DFT results

compound; space group; case; functional; remark; result; observed
second intermediate in the aqueous cleavage of the B-O bond of B(OH)2-OPO(OH)2 (a cluster model of borophosphosilicate glass) by water (helped by H3PO4); -; "3 further explicit waters, etchant at 1 mol/L, associative path; at this point: adduct"; ωB97M-V/SMD//B3LYP-D4; -; "B-O Wiberg bond order (bond to the leaving group) 0.71; IAO-derived charge of the boron center 0.90 e; IAO-derived partial atomic charge on the O being displaced -0.86 e"; -
clean monoclinic WO3(001); -; ordered monolayer of the alcohol C18H38O (R-OH → RO* + H*, R = octadecyl, H* on a surface anion); rev-vdW-DF2; "not checked against measurements; a small difference, which magnifies errors; at one density or more, protons moved, so the layer isn't quite the equation's product"; reaction energy per additional molecule as coverage goes from 1.84 to 3.69 nm⁻² (negative if favourable) -2.8 eV; -
INT2 for aqueous HF-assisted Si–N hydrolysis of the Si3N4 model cluster Si(NH2)3-NH2; -; "3 further explicit waters, etchant at 1 mol/L, associative path; at this point: adduct"; ωB97M-V/SMD//B3LYP-D4; -; "Si-N Wiberg bond order (bond to the leaving group) 0.42; IAO-derived charge of the silicon center 1.71 e; IAO-derived partial atomic charge on the N being displaced -0.76 e; Wiberg bond index of the newly formed Si–O bond 0.46"; -
zincblende AlP; F-43m; Cr(Al); DD-RSH-CAM; this method missed its lab check on levels; "E_ZPL (electron capture, initial charge 0) 1.25 eV; Franck–Condon relaxation energy on electron trapping by the 0 charge state 0.26 eV; average vibrational quantum for electron capture by a centre of charge 0 43 meV; S (Huang–Rhys, lower bound) for e⁻ capture at q = 0 5.9; classical ΔE_b for nonradiative electron capture at charge 0 0.96 eV; luminescence band maximum for radiative capture of an electron by the defect with charge 0 0.99 eV"; -
gas-phase reaction GaCl2(OAc) → GaCl2 + OAc; -; -; a collision-limit estimate on ωB97M-V//PBE0-D3(BJ); not checked against measurements; "log10 of the upper limit to the high-pressure-limit rate constant (s⁻¹) at 200 °C -30.1; log10 of the upper limit to the high-pressure-limit rate constant (s⁻¹) at 300 °C -21.5; log10 of the upper limit to the high-pressure-limit rate constant (s⁻¹) at 400 °C -15.4"; -
H-transfer step from adsorbed CF3CHO to the Ir(111) surface, CF3CHO* → CF3CO* + H*; -; -; optB88-vdW//rev-vdW-DF2; "the same calculation in rev-vdW-DF2 missed its lab check; the saddle is mainly another motion than the bond's breaking"; "activation energy from the adsorbed reactant 0.22 eV; E_a,app (from the gas-phase reactant) -0.93 eV"; -
dissociative electron capture by gaseous C3F6 to give CF3CFCF + F⁻; -; parent molecule: hexafluoropropene; CCSD(T)//ωB97X-D3(BJ); not checked against measurements; thermochemical threshold at 0 K 2.05 eV; -
F-43m 3C-SiC with As impurities filling 3.7% of the Si sites (N_As = 1.8×10²¹ cm⁻³); -; periodically doped with neutral impurities, r2SCAN cell parameters from before doping, excluding SOC; HSE06 on r2SCAN geometries; this method missed its lab check; "ε_F − ε_v 2.891 eV; optical m* for n-type carriers 0.369 mₑ; bare free-carrier plasmon energy 2.59 eV"; -
gas-phase dissociative ionization e⁻ + ZrCp(NH2) → ZrCp + NH2⁺ + 2 e⁻; -; -; r2SCAN-D4//ωB97X-D3(BJ); "not checked against measurements; a ground state's spin is unsure"; thermochemical threshold at 0 K 15.30 eV; -
Si dangling bond (backed by two O and one Si) with added OH near the interface of SiO2 on Si0.75Ge0.25(110) strained to Si; -; d_int = 1.4 Å (in a-SiO2, from interface #1); r2SCAN meta-GGA; "one site in one model; the site was built around H, so may be tight; a lower structure may be missing; not checked against measurements"; "E_b (positive if bound) relative to an isolated OH radical at fixed charge 0 5.50 eV; binding energy (positive if bound) relative to a free OH radical (Fermi level at the VBM of Si0.75Ge0.25) 5.45 eV; binding energy (positive if bound) relative to a free OH radical (Fermi level at mid-gap of Si0.75Ge0.25) 5.50 eV; binding energy (positive if bound) relative to a free OH radical (Fermi level at the CBM of Si0.75Ge0.25) 5.50 eV"; -
CHCHCHC* → CHCHC* + CH* on the Si-terminated TiSi(210) surface (b < c < a); -; -; rev-vdW-DF2; not checked against measurements; ΔE_rxn (species adsorbed separately) 0.58 eV; -
quartz (O2Si); P3221; Sc(Si); HSE06 hybrid DFT; this charge state isn't settled; "d_NN(Sc–O) at q = 0 1.88 Å; off-center distance of the Sc dopant, charge state 0 0.38 Å; d_NN(Sc–O) at q = -1 1.92 Å; off-center distance of the Sc dopant, charge state -1 0.19 Å"; -
Magnéli phase O11Ti6; P-1; -; rev-vdW-DF2; "has imaginary modes; open d shells are described poorly without a U; only collinear orders in a small cell were searched"; "total magnetization per formula unit 0.77 μ_B; maximum local magnetic moment 0.25 μ_B"; -
gas-phase reaction RuF3 + SiH4 → RuHF2 + SiH3F; -; -; r2SCAN-D4//PBE0-D3(BJ); "not checked against measurements; the reactants first form a complex; oxidative addition wasn't searched"; one-step activation enthalpy at 298 K relative to the separated reactants -40.1 kJ mol⁻¹; -
AsGa; -; Cl(As), charge 0, atom: Cl with 4 Ga at 2.41 to 2.98 Å, part of the defect; PBEsol ΔSCF on r2SCAN geometries; "such values missed their lab check, which had only other elements; one k-point can split like atoms by about 0.3 eV"; Cl 2p BE shift referenced to the chlorine-on-arsenic defect with charge +2 -0.81 eV; -
amorphous HfO2 surface with OH at an areal density of 6.7 nm⁻²; -; "C atom (in C3H7Cl2Si; bonded to 2 H, C and Si) of reacted Si(nPr)Cl3 (split into C3H7Cl2Si (on O) and Cl (on Hf)), adsorption density 0.84 nm⁻²"; r2SCAN ΔSCF on r2SCAN+rVV10 geometries; "its lab check passed, but had no case like this; one small patch, and a learned potential made the glass; other products may be lower"; C 1s XPS peak position on a binding-energy scale zeroed at the adsorbate-free surface's vacuum level and calibrated with one measured line 288.89 eV; -
amorphous In-Ga-Zn oxide (In:Ga:Zn = 1:3:6); -; "Zn atom (neighbours O at 1.90, 1.93, 2.10 and 2.19 Å; nearest metal Zn at 2.66 Å; 3.9 Å from the defect) at interstitial H (charge +1; as a hydroxyl; nearest metals Zn at 2.5 Å, In at 2.5 Å, Zn at 2.8 Å, In at 2.8 Å and Zn at 2.8 Å)"; r2SCAN ΔSCF; "not checked against measurements; a learned potential made the glass; without the cell's charged background, about 0.2 eV higher per unit of positive charge"; Zn 2p binding energy relative to the average for zinc in the defect-free film 0.63 eV; -
an SnS-type monolayer of SnTe; -; at -2% strain along the armchair axis with the other axis held, relaxed from a polar start; r2SCAN+rVV10; not checked against measurements; "armchair-direction cell parameter 4.513 Å; zigzag lattice constant 4.501 Å; out-of-plane distance Δz between the two surface atomic planes 3.09 Å; polar shift of the metal sublattice along the armchair direction 0.139 Å; in-plane 2D electric polarization 155 pC/m; cation effective charge over the full polar displacement 7.0 e"; -
CaF2(111) slab; -; reaction Ca(acac)* + F* + Sn(acac)2(g) → Ca(acac)2* + SnF(acac)(g) at a top Ca atom (originally bonded to 7 F), 1.52 nm² surface cell; rev-vdW-DF2//r2SCAN+rVV10; "not checked against measurements; crowded by its periodic images"; reaction energy of ligand uptake 0.24 eV; -
wurtzite AlN; P63mc; Zr on Al's site, charge +1; r2SCAN meta-GGA; -; "d(Zr–N) for the 3 closest N atoms 2.04 Å; radial force constant k_r between Zr and each of its 3 nearest N neighbours 14.8 eV/Å²; 4th shortest Zr–N interatomic distance 2.07 Å; Zr–N stretching force constant for the 4th nearest N atom 12.1 eV/Å²"; -
Ru; P63/mmc; Cu on Ru's site at the coherent twin boundary on (10-12); PBEsol on r2SCAN geometries; "not checked against measurements; the reference site may not be converged"; ΔE_seg (smaller-volume site in the fault plane, negative = segregation favored) -0.492 eV; -
aqueous Si–Br bond breaking by H2O with NH3 as promoter in Si(SiH3)3–Br (cluster model for Si following halogen-based etching); -; extra explicit H2O: 3, etchant: 1 mol/L, pathway: direct, no adduct; PBE0-D3(BJ)/SMD//B3LYP-D4; "this method missed its lab check; the change with temperature is unreliable; rough, as its top isn't a saddle"; log10 of the pseudo-first-order Eyring rate constant per bond in s⁻¹ at 80 °C and 1 mol/L etchant 6.6; -
an O vacancy near the interface of Al2O3 on Al0.25Ga0.75N(0001); -; 2.9 Å into the amorphous Al2O3 from interface 2, the N face, (000-1), of Al0.25Ga0.75N against Al2O3, at a site bonded to 3 Al; HSE06 hybrid DFT; one site in one model; "net spin magnetic moment in charge state +1 1 μ_B; R_min(Al-Al) across the vacancy (charge +1) 2.83 Å; largest Hirshfeld atomic magnetic moment, on Al, in charge state +1 0.33 μ_B"; -
amorphous InGaZnO4; -; "In atom (bonded to 6 O; to 5 O without the defect; 2.88 Å from the defect) at interstitial H (charge -1; as a hydroxyl; nearest metals Zn at 2.4 Å, Zn at 2.6 Å, In at 2.8 Å, In at 2.8 Å and In at 2.9 Å)"; r2SCAN meta-GGA; "not checked against measurements; a learned potential made the glass; it may ionize in a larger cell; metals trap two of the electrons, and in HSE06 such forms are almost never as stable as charge +1; without the cell's charged background, about 0.2 eV higher per unit of positive charge; with the core hole its sign may differ"; "initial-state indium 1s core-electron binding energy minus its mean value in the film without defects 0.29 eV; initial-state In 1s core-level binding energy shift relative to the same atom in the defect-free structure -0.20 eV"; -
clean NiSi(010) slab (Miller indices referred to the Pnma cell with b shortest); -; "surface Si atom (bonded to 4 Ni and Si, and to P of the adsorbate; 0.1 Å above the adsorbate-free surface's top heavy atom; one of 2 alike) beside reacted PCl3 (split into Cl2P (on Ni and Si) and Cl (on Si)), adsorption density 0.89 nm⁻²"; RPBE ΔSCF on r2SCAN+rVV10 geometries; "its lab check passed, but had no case like this; the thin slab distorts; the surface is metastable, as it has a lower form; other products may be lower"; "Si 2p3/2 BE (vs. E_F, one-point calibration to experiment) 99.55 eV; silicon 2p3/2 core-electron binding energy shift (ΔCEBE) from the same level in the substrate -0.13 eV"; -
V adatom on free-standing 1H-TaS2 monolayer with a Ta monovacancy; -; -; rev-vdW-DF2; the same calculation in r2SCAN+rVV10 missed its lab check; "binding energy at the global-minimum site with respect to the free atom, positive if bound 10.44 eV; energy at the most stable site relative to bulk V -4.87 eV; ΔE_min (ref. adatom on pristine sheet) -4.97 eV"; -
NiAl; Pm-3m; free-standing 1.82 nm thick (110) film, 9 atomic layers, with 8.6 F atoms/nm² adsorbed in an ordered layer on the top face; PBEsol on rescaled r2SCAN geometries; not checked against measurements; energy of adsorption per fluorine atom from 1/2 F2, negative when bound, neglecting zero-point vibrations -3.70 eV; -
5-layer stack of WSe2 in AbA BcB CaC AbA BaB stacking; -; stacking sequence read from the bottom up, capital letters denote anions; HSE06-D3(BJ) on r2SCAN+rVV10 geometries; not checked against measurements; "potential step ΔV (upper minus lower vacuum) -137.3 mV; out-of-plane 2D polarization (positive upward) -1.216 pC/m"; -
TiSi2; Fddd; (131) surface, outer planes as cut: TiSi2/TiSi/Si/TiSi2 at depths of 0.0/1.7/1.8/2.3 Å, axes: 4.8 × 8.3 × 8.5 Å; optB88-vdW//rev-vdW-DF2; "not checked against measurements; the surface reconstructs far from this termination"; workfunction 4.2 eV; TiSi2 (Fddd): work function = 3.95 eV
the aqueous cleavage of the Si-F bond of Si(SiH3)3-F (a cluster model of silicon after a halogen's etch) by OH⁻; -; 6 further explicit waters, etchant at 1 mol/L, associative path; ωB97M-V/C-PCM//B3LYP-D4; "this method missed its lab check; in ωB97M-V/SMD it lies below a neighboring minimum, so is no barrier from that side"; relative Gibbs energy of TS1 (Si-O bond forming and H transfer, 25 °C, separated reactants taken as zero) 17.3 kJ mol⁻¹; -
C/β-Mo2N(001) (single adatom, clean surface); -; -; transition-state theory on rev-vdW-DF2; the same calculation in r2SCAN+rVV10 missed its lab check on barriers; "per-path rate constant for hopping in the lowest-barrier direction at 25 °C 7.5e-31 s⁻¹; per-path rate constant for hopping in the lowest-barrier direction at 100 °C 3.5e-22 s⁻¹; per-path rate constant for hopping in the lowest-barrier direction at 250 °C 2.7e-12 s⁻¹; per-path rate constant for hopping in the lowest-barrier direction at 400 °C 8.3e-07 s⁻¹"; -
bare (111)-oriented Cu2O surface; -; ordered monolayer of the carboxylic acid C7H5F9O2 (R-COOH → RCOO* + H*, R = 1H,1H,2H,2H-perfluorohexyl, H* on a surface anion); r2SCAN+rVV10 on rev-vdW-DF2 geometries; "not checked against measurements; a non-stoichiometric surface may be more stable; a small difference, which magnifies errors; at one density or more, protons moved, so the layer isn't quite the equation's product; at one density or more, includes a rearrangement of the surface"; "reaction energy per additional molecule as coverage goes from 1.61 to 2.15 nm⁻² (negative if favourable) -1.7 eV; reaction energy per additional molecule as coverage goes from 2.15 to 3.23 nm⁻² (negative if favourable) -2.2 eV"; -